r2SCAN run on m-HfO2, complex formed by N on the O site and a H interstitial (N_O–H_i), charge state +2, at the O site coordinated by 3 Hf at 2.04–2.14 Å finished: Q_O (Bader, single atom at r = 4.2 Å from the defect centre) = -1.34 e, Q_O (Bader, single atom at r = 4.7 Å from the defect centre) = -1.33 e, Q_O (Bader, single atom at r = 4.9 Å from the defect centre) = -1.33 e
r2SCAN on r2SCAN+rVV10 geometries run on α-cristobalite SiO2(101) with 4.9 single silanols per nm², surface O atom (bonded to H and Si, and to Hf of the adsorbate; donating an H bond to O; 0.1 Å below the adsorbate-free surface's top heavy atom) beside the adsorbed product of the step O-HfI3* + H2O → O-HfI2(OH)* + HI (earlier: HfI4 binds at O-H and loses I as HI), coverage 0.61 per nm² (remark: the product may have lower forms) finished: ground-state QTAIM charge of O = -1.48 e, Bader charge of O with the core hole (hole charge included) = -0.90 e
r2SCAN run on alpha-Al2O3, complex formed by Ge on the Al site and a missing O atom (GeAl–VO), in the q = +1 charge state finished: mean Bader charge on the 2 O atoms in the lower-valued of 2 groups at 2.3 Å from the defect centre = -1.60 e, O Bader charge averaged over 2 atoms of the type with the higher signed value among 2 types 2.3 Å from the defect center = -1.54 e, Q_Al (Bader, single atom at r = 2.3 Å from the defect centre) = 2.50 e, Q_Al (Bader, single atom at r = 2.4 Å from the defect centre) = 2.48 e, Q_Al (Bader, single atom at r = 2.6 Å from the defect centre) = 2.50 e, Q_O (Bader, single atom at r = 2.6 Å from the defect centre) = -1.69 e